Computed values

Crystal & Space group & System & Functional & Remark & Result \\
\hline
Ga1 In1 O4 Zn1 & R3m, no. 160 & point defect $\mathrm{F_{O}}$, ordered cell, site: O (nearest neighbors 1 Ga, 3 Zn), charge state: +1, defect conc.: 1e20 cm^-3, carrier scattering excluded, directional avg. & PBEsol (partly with r²SCAN force constants) + T-matrix and Boltzmann transport & the same calculation in r2SCAN missed its lab check on dopants that give free carriers; the defect's scattering is probably a little low; the real, disordered material conducts heat much less well & lattice thermal conductivity at 300 K (free paths limited by boundaries to 20 nm) 4.96 W/(m K); lattice thermal conductivity at 300 K (free paths limited by boundaries to 100 nm) 8.44 W/(m K); lattice thermal conductivity at 300 K (free paths limited by boundaries to 1000 nm) 14.1 W/(m K) \\
4H-SiC & - & point defect $\mathrm{Ni_{Si}}$, 4H structure, defect on Si_h with net charge -1 and 3 unpaired electrons, carrier scattering not included, 1e20 defects per cm³, mean over crystal directions & r²SCAN + T-matrix and Boltzmann transport & this method missed its lab check on dopants that give free carriers; leaves out scattering by the defect's spin or reorientation & lattice thermal conductivity at 300 K (with only the defect's mass change) 271 W/(m K) \\